| Compound | Space group | Case | Method | Remark | Result |
|---|---|---|---|---|---|
| CaZn2Si2 | I4/mmm | (100) slab, slab thickness = 8.3 Å | vdW-DF3-opt2 | doubtful | electronic density of states near the Fermi level (within about 0.2 eV) 0.311 states/eV per atom |
| PbO2 | - | film, in (010) orientation,, approximately 15 Å thick, with Se on the outermost O sites | DFT (r2SCAN) | - | electronic density of states near the Fermi level (within about 0.2 eV) 0.116 states/eV per atom |
| InGaAsSb | P4mm | (110) slab, slab thickness = 16.1 Å | DFT (r2SCAN) | - | electronic density of states near the Fermi level (within about 0.2 eV) 0.273 states/eV per atom |
| Mo5Al3 | I4/mcm | (001) slab, slab thickness = 11.1 Å | vdW-DF3-opt2 | - | electronic density of states near the Fermi level (within about 0.2 eV) 0.724 states/eV per atom |
| CaAuGa | C2/m | (001) slab, slab thickness = 10.7 Å | r2SCAN+SOC | - | electronic density of states near the Fermi level (within about 0.2 eV) 0.383 states/eV per atom |
| Mn2PAs | Pmn21 | - | DFT (r2SCAN) | - | electronic density of states near the Fermi level (within about 0.2 eV) 0.463 states/eV per atom; spin polarization P close to the Fermi level -13.04 %; maximum local spin moment 2.099 Bohr magnetons |
| Ba3Ca | - | (110) film, about 14 Å thick | vdW-DF3-opt1 | - | electronic density of states near the Fermi level (within about 0.2 eV) 1.546 states/eV per atom |
| BiMnSe3 | P21/m | (100) surface, 12.0 Å film | DFT (PBEsol) | - | electronic density of states near the Fermi level (within about 0.2 eV) 0.476 states/eV per atom; spin polarization P close to the Fermi level -8.67 %; maximum local spin moment 3.558 Bohr magnetons |
| Hf2Si | - | (100) film, about 10 Å thick, with Nb for the outermost Hf | vdW-DF3-opt2 | - | electronic density of states near the Fermi level (within about 0.2 eV) 0.965 states/eV per atom |
| NbWS4 | Cm | sheet, 2 layers | r2SCAN+D3(BJ) | - | electronic density of states near the Fermi level (within about 0.2 eV) 0.406 states/eV per atom |
| Hf2NbWC4 | C2/m | (010) slab, slab thickness = 7.9 Å | DFT (PBEsol) | - | electronic density of states near the Fermi level (within about 0.2 eV) 0.399 states/eV per atom |
| SrPd2Ge2 | I4/mmm | (100) surface, 4.4 Å film | DFT (r2SCAN) | - | electronic density of states near the Fermi level (within about 0.2 eV) 0.659 states/eV per atom |
| HfTiSi | P4/nmm | (101) slab, slab thickness = 9.9 Å | DFT (r2SCAN) | - | electronic density of states near the Fermi level (within about 0.2 eV) 1.067 states/eV per atom |
| TiPtAu | I4mm | (110) slab, slab thickness = 11.8 Å | HISS+SOC | - | electronic density of states near the Fermi level (within about 0.2 eV) 0.362 states/eV per atom |
| NbAuAl | P-6m2 | (11-20) slab, slab thickness = 13.1 Å | DFT (LDA) | - | electronic density of states near the Fermi level (within about 0.2 eV) 0.647 states/eV per atom |
| BaMgAu2Zn | I-4m2 | (100) surface, 4.3 Å film | r2SCAN+SOC | - | electronic density of states near the Fermi level (within about 0.2 eV) 0.436 states/eV per atom |
| Ta8Ru | I4/mmm | - | hybrid DFT (HSE06) | - | electronic density of states near the Fermi level (within about 0.2 eV) 0.725 states/eV per atom |
| AuCuZn2 | Pmmn | (100) slab, slab thickness = 11.0 Å | hybrid DFT (HSE06) | - | electronic density of states near the Fermi level (within about 0.2 eV) 0.286 states/eV per atom |
| EuPtGe3 | I4mm | (100) surface, 4.4 Å film | DFT (PBEsol) | - | electronic density of states near the Fermi level (within about 0.2 eV) 1.104 states/eV per atom; spin polarization P close to the Fermi level 41.08 %; maximum local spin moment 6.763 Bohr magnetons |
| Fe5B2 | Cmmm | - | AM05 | - | electronic density of states near the Fermi level (within about 0.2 eV) 0.629 states/eV per atom; spin polarization P close to the Fermi level -13.99 %; maximum local spin moment 2.464 Bohr magnetons |
| MnFe2Ga | Immm | (010) slab, slab thickness = 6.0 Å | hybrid DFT (HSE06) | - | electronic density of states near the Fermi level (within about 0.2 eV) 0.292 states/eV per atom; spin polarization P close to the Fermi level -1.30 %; maximum local spin moment 4.081 Bohr magnetons |
| TiVAl2 | P4/mmm | (110) slab, slab thickness = 3.8 Å | DFT (PBEsol) | - | electronic density of states near the Fermi level (within about 0.2 eV) 0.810 states/eV per atom; spin polarization P close to the Fermi level -35.17 %; maximum local spin moment 0.641 Bohr magnetons |
| Pd2Ni6N | Fm-3m | - | DFT (PBEsol) | - | electronic density of states near the Fermi level (within about 0.2 eV) 1.337 states/eV per atom; G_VRH 65.36 GPa; modulus of elasticity (Hill average) 178.7 GPa; elastic tensor component C11 278.0 GPa; elastic tensor component C12 197.4 GPa; elastic tensor component C44 90.42 GPa |
| SrCaAu2Sn2 | P-3m1 | (11-20) slab, slab thickness = 7.2 Å | DFT (PBEsol) | - | electronic density of states near the Fermi level (within about 0.2 eV) 0.556 states/eV per atom |